First-principles data

At the r2SCAN on HSE06 geometries level, Y incorporated on the Al sublattice neighboring C incorporated on the O sublattice in corundum (alumina) (charge 0, spin 1, about C1 symmetry, nucleus: O with 4 Al at 1.85 to 1.97 Å, 2.65 Å from the atom with the most spin) (remark: in a test radical the isotropic part was over 25% off the all-electron value) shows an isotropic ¹⁷O hyperfine coupling a of -16.6 MHz and an axial ¹⁷O hyperfine coupling b (A∥ = a + 2b) of -3.99 MHz.
At the PBEsol on HSE06 geometries level, a vacancy on the Ge sublattice neighboring As incorporated on the Ge sublattice in tetragonal germanium dioxide (charge -2, spin 1/2, about C1 symmetry, nucleus: O with 3 Ge at 1.87 to 1.92 Å, 2.65 Å from the atom with the most spin) shows an isotropic ¹⁷O hyperfine coupling a of -0.15 MHz, an axial ¹⁷O hyperfine coupling b (A∥ = a + 2b) of -5.42 MHz, a quadrupole coupling eQVzz/h of ¹⁷O of 7.00 MHz and a net spin on the atom (in its Voronoi cell) of 0.030 electrons.
According to DD-PBE0 on HSE06 geometries, H at an interstitial site neighboring Ta incorporated on the Hf sublattice in ferroelectric orthorhombic hafnium oxide (charge -1, spin 1/2, about C1 symmetry, nucleus: O with 3 Hf at 2.05 to 2.14 Å and 1 Ta at 2.73 Å, 2.73 Å from the atom with the most spin) (remark: the electron may be partly the host's own) has an isotropic ¹⁷O hyperfine coupling a of -9.91 MHz, an axial ¹⁷O hyperfine coupling b (A∥ = a + 2b) of -0.94 MHz, a quadrupole coupling eQVzz/h of ¹⁷O of -1.14 MHz and a net spin on the atom (in its Voronoi cell) of 0.012 electrons.
According to PBEsol on HSE06 geometries, Ir at an interstitial site in alpha-quartz silica (P3$_2$21) (charge 0, spin 1/2, about C1 symmetry, nucleus: O with 2 Si at 1.61 Å, 3.35 Å from the atom with the most spin) has an isotropic ¹⁷O hyperfine coupling a of -3.62 MHz, an axial ¹⁷O hyperfine coupling b (A∥ = a + 2b) of -0.59 MHz, a quadrupole coupling eQVzz/h of ¹⁷O of -4.96 MHz and a net spin on the atom (in its Voronoi cell) of 0.003 electrons.
According to r2SCAN on HSE06 geometries, W on Zr's site in monoclinic ZrO2 (P21/c) (charge 0, spin 1, about C1 symmetry, nucleus: O with 1 W at 2.02 Å and 2 Zr at 2.07 to 2.18 Å, 2.02 Å from the atom with the most spin) (remark: in a test radical the isotropic part was over 25% off the all-electron value) has an isotropic ¹⁷O hyperfine coupling a of -3.58 MHz and an axial ¹⁷O hyperfine coupling b (A∥ = a + 2b) of -1.91 MHz.
At the PBEsol on HSE06 geometries level, N incorporated on the O sublattice neighboring N incorporated on the O sublattice in MgO (magnesium oxide) (charge +3, spin 1/2, about C2v symmetry, nucleus: O with 6 Mg at 2.07 to 2.15 Å, 2.87 Å from the atom with the most spin, mean of 4 alike) shows an isotropic ¹⁷O hyperfine coupling a of -3.13 MHz, an axial ¹⁷O hyperfine coupling b (A∥ = a + 2b) of -1.52 MHz, a quadrupole coupling eQVzz/h of ¹⁷O of 0.50 MHz and a net spin on the atom (in its Voronoi cell) of 0.008 electrons.
At the hybrid DFT (HSE06) level, Li at an interstitial site neighboring C incorporated on the O sublattice in beta-gallium oxide (C2/m) (charge 0, spin 1/2, on the O site with 4 Ga at a mean 2.01 Å, about C1 symmetry, nucleus: O with 4 Ga at 1.87 to 2.12 Å, 3.09 Å from the atom with the most spin) (remark: this charge is never the stable one) shows an isotropic ¹⁷O hyperfine coupling a of -18.3 MHz, an axial ¹⁷O hyperfine coupling b (A∥ = a + 2b) of -6.44 MHz, a quadrupole coupling eQVzz/h of ¹⁷O of -2.40 MHz, a field-gradient asymmetry η of 0.09, a net spin on the atom (in its Voronoi cell) of 0.039 electrons and a net s spin on the atom (in its PAW sphere) of 0.002 electrons.
According to hybrid DFT (HSE06), Ti incorporated on the Hf sublattice neighboring La incorporated on the Zr sublattice in ordered Hf$_{0.5}$Zr$_{0.5}$O$_2$ (Pc) (polar orthorhombic phase, Hf and Zr in alternate (001) planes, charge 0, spin 1/2, about C1 symmetry, nucleus: O with 2 Zr at 2.04 to 2.17 Å and 1 Hf at 2.13 Å, 2.71 Å from the atom with the most spin) (remark: a lower, rearranged state exists) has an isotropic ¹⁷O hyperfine coupling a of -2.24 MHz, an axial ¹⁷O hyperfine coupling b (A∥ = a + 2b) of -3.34 MHz, a quadrupole coupling eQVzz/h of ¹⁷O of 1.54 MHz, a field-gradient asymmetry η of 0.70, a net spin on the atom (in its Voronoi cell) of 0.017 electrons and a net p spin on the atom (in its PAW sphere) of 0.016 electrons.
According to PBEsol on HSE06 geometries, Fe incorporated on the Hf sublattice in zircon-type hafnium silicate (charge 0, spin 3, about C1 symmetry, nucleus: O with 1 Si at 1.63 Å, 1 Fe at 1.99 Å and 1 Hf at 2.23 Å, 1.99 Å from the atom with the most spin, mean of 2 alike) (remark: the ground state is unsure; not a gapped ground state in this method) has an isotropic ¹⁷O hyperfine coupling a of -13.0 MHz, an axial ¹⁷O hyperfine coupling b (A∥ = a + 2b) of -1.76 MHz and a net spin on the atom (in its Voronoi cell) of 0.119 electrons.
According to hybrid DFT (HSE06), Zr incorporated on the Y sublattice neighboring Ge incorporated on the Y sublattice in cubic yttrium oxide (charge +1, spin 1/2, on the Y site with 6 O at a mean 2.28 Å and the Y site with 6 O at a mean 2.28 Å, about C1 symmetry, nucleus: O with 1 Ge at 1.84 Å and 3 Y at 2.33 to 2.44 Å, 1.84 Å from the atom with the most spin) (remark: this charge is never the stable one) has an isotropic ¹⁷O hyperfine coupling a of -49.8 MHz, an axial ¹⁷O hyperfine coupling b (A∥ = a + 2b) of -13.7 MHz, a quadrupole coupling eQVzz/h of ¹⁷O of -4.54 MHz, a field-gradient asymmetry η of 0.35, a net spin on the atom (in its Voronoi cell) of 0.081 electrons and a net s spin on the atom (in its PAW sphere) of 0.006 electrons.
According to DD-PBE0 on HSE06 geometries, S incorporated on the O sublattice neighboring Cu incorporated on the Zn sublattice in ZnO (zinc oxide) (charge +2, spin 1/2, about C1 symmetry, nucleus: O with 4 Zn at 1.94 to 1.98 Å, 4.84 Å from the atom with the most spin) has an isotropic ¹⁷O hyperfine coupling a of -3.59 MHz, an axial ¹⁷O hyperfine coupling b (A∥ = a + 2b) of -2.01 MHz, a quadrupole coupling eQVzz/h of ¹⁷O of 0.78 MHz and a net spin on the atom (in its Voronoi cell) of 0.011 electrons.